DFT results

At the r2SCAN+rVV10 level, P-3m1 MgCl2(0001) on P42/mnm ZnF2(100) shows an interfacial work of separation of 0.187 J m-2, a shortest nearest-neighbor distance across the interface of 3.04 angstrom and a dipole-induced potential shift at the interface of -0.145 eV. According to r2SCAN+rVV10, P-3m1 CaO2H2(0001) on P63/m Ca5P3O12F(0001) has an interfacial work of separation of 0.667 J m-2, a shortest nearest-neighbor distance across the interface of 1.65 angstrom and a dipole-induced potential shift at the interface of -1.46 eV. At the r2SCAN+rVV10 level, C2/c Cu6Sn5(100) on Pnma TiSi(110) shows an interfacial work of separation of 2.36 J m-2, a shortest nearest-neighbor distance across the interface of 2.31 angstrom and a work function of Cu6Sn5 minus that of TiSi of 0.172 eV. According to r2SCAN+rVV10, CrB-type NiB(010) on rock-salt MgO(100), lattice match 2 (remark: this method failed a lab check: work of separation) has an interfacial work of separation of 0.641 J m-2. At the r2SCAN+rVV10 level, Fm-3m KCl(100) on P-3m1 CaMg2Sb2(10-11) shows an interfacial work of separation of 0.405 J m-2, a shortest nearest-neighbor distance across the interface of 2.52 angstrom and a dipole-induced potential shift at the interface of -1.54 eV. At the r2SCAN+rVV10 level, SiO2(001) (P4_12_12) on ferroelectric orthorhombic HfO2(100) shows an interfacial work of separation of 3.21 J m-2, a shortest nearest-neighbor distance across the interface of 1.64 angstrom and a dipole-induced potential shift at the interface of 1.33 eV. At the r2SCAN+rVV10 level, P6/mmm HfB2(0001) on P63mc GaN(0001)A, fit 3 (remark: this method failed a lab check: work of separation) shows an interfacial work of separation of 5.07 J m-2. According to r2SCAN+rVV10, cubic SrF2(111) on orthorhombic SrGd2O4(001) has an interfacial work of separation of 0.855 J m-2, a shortest nearest-neighbor distance across the interface of 2.40 angstrom and a dipole-induced potential shift at the interface of -0.0129 eV. At the r2SCAN+rVV10 level, cubic SrTiO3(100) on orthorhombic Sb2Se3(100) shows an interfacial work of separation of 0.394 J m-2, a shortest nearest-neighbor distance across the interface of 2.68 angstrom and a dipole-induced potential shift at the interface of 0.269 eV. According to r2SCAN+rVV10, cubic NaCl(100) on defect chalcopyrite ZnAl2Se4(100) has an interfacial work of separation of 0.147 J m-2, a shortest nearest-neighbor distance across the interface of 3.31 angstrom and a dipole-induced potential shift at the interface of 0.00390 eV. According to r2SCAN+rVV10, α-MoB(001) on half-Heusler TaRuSb(100) (remark: this method failed a lab check: work of separation) has an interfacial work of separation of 2.96 J m-2. According to r2SCAN+rVV10, cubic BaO(100) on cubic IrP3(100) has an interfacial work of separation of 1.23 J m-2, a shortest nearest-neighbor distance across the interface of 1.59 angstrom and a dipole-induced potential shift at the interface of -2.90 eV.